Simulation summary

NaCaIrH₆ [F4̄3m] was studied in DFT-r2SCAN, where its electron density-of-states effective mass equals 1.1 m₀, its conduction band effective density of states Nc at 300 K equals 2.9e+19 cm⁻³, its energy separation between the two lowest conduction bands equals 2.50 eV, its hole effective mass mh* equals 21 m₀ and its energy separation ΔE to the next valence band equals 0.00 eV.
Mg₄MnTe₅ [I4̄] was studied in r2SCAN+rVV10, where its energy above hull (E_hull) equals 11 meV per atom, its cohesive energy of the solid equals 3.25 eV/atom, its calculated density equals 3.98 g/cm3 and its formation energy per atom including spin-orbit coupling equals -0.916 eV/atom.